{"compound": "Ga7AlAs8", "space_group": "F-43m", "system": "Ir on Al's site, an ordered alloy", "method": "DD-RSH-CAM", "remark": "spin-orbit coupling matters here, and is left out; less sure for a partly filled d or f shell; a lower state may be missing", "(+/0) level relative to the valence band maximum [eV]": 0.65, "(+/0) level's depth below the conduction band minimum [eV]": 1.05, "(0/−) level relative to the valence band maximum [eV]": 1.00, "(0/−) level's depth below the conduction band minimum [eV]": 0.71}
{"compound": "rutile MgF2", "system": "Pt interstitial", "method": "G₀W₀@r²SCAN + r²SCAN relaxation energies", "remark": "a lower state may be missing; spin-orbit coupling matters here, and is left out; less sure for a partly filled d or f shell; the host's gap may be too narrow; not converged with the cell's size; not checked against measurements", "(+/0) level relative to the valence band maximum [eV]": 6.97}
{"compound": "AlN", "system": "Mo substitutional on Al, total magnetization (μB): 1 for q = +2, 2 for q = +1", "method": "HSE06", "(2+/+) level relative to the valence band maximum [eV]": 1.64, "(2+/+) level's depth below the conduction band minimum [eV]": 3.96}
{"compound": "monoclinic HfO2", "space_group": "P21/c", "system": "F on O's site next to In on Hf's site, in its lowest form at each charge", "method": "HSE06", "remark": "its two charges lie on unlike sites or axes; not checked against measurements", "(0/2−) level relative to the valence band maximum [eV]": 5.26, "linear pressure coefficient of ε(0/-2) − E_VBM [meV/GPa]": 14, "pressure coefficient of the energy separation from the (0/-2) level up to the CBM [meV/GPa]": -14}
{"compound": "HfZrO4", "space_group": "Pc", "system": "Y on Zr's site next to interstitial H, net spin 0 μB at charge 0 and 1 μB at charge -1", "method": "HSE06", "remark": "one charge is never the lowest (negative U); the host itself traps this carrier about as well", "(0/−) level relative to the valence band maximum [eV]": 5.44, "(0/−) level's depth below the conduction band minimum [eV]": 0.18}
{"compound": "ZrSiO4", "space_group": "I41/amd", "system": "interstitial C", "method": "r²SCAN with HSE06 band edges", "remark": "a lower state may be missing; the host's gap may be too narrow", "(2+/0) level relative to the valence band maximum [eV]": 3.07, "(2+/0) level's depth below the conduction band minimum [eV]": 3.38, "(0/−) level relative to the valence band maximum [eV]": 3.94, "(0/−) level's depth below the conduction band minimum [eV]": 2.51, "(−/2−) level relative to the valence band maximum [eV]": 4.48, "(−/2−) level's depth below the conduction band minimum [eV]": 1.97}
{"compound": "added Zr atom in a-SiCN:H (H content 39 at.%)", "system": "energetically preferred site of each cell, arithmetic mean over cells", "method": "r²SCAN+rVV10 on r²SCAN geometries", "remark": "not checked against measurements; the glass is a bond-switching model", "(2+/+) level relative to the valence band maximum [eV]": 0.78, "(+/0) level relative to the valence band maximum [eV]": 1.23}
{"compound": "GaN", "system": "complex formed by a Fe substitutional on Ga and a native N interstitial, total magnetic moment 3 μB for q = +1 and 4 μB for q = 0, metastable configuration at q = +1", "method": "HISS", "remark": "may be a broken-symmetry spin state; this method missed its lab check", "(+/0) level relative to the valence band maximum [eV]": 1.97, "(+/0) level's depth below the conduction band minimum [eV]": 2.08}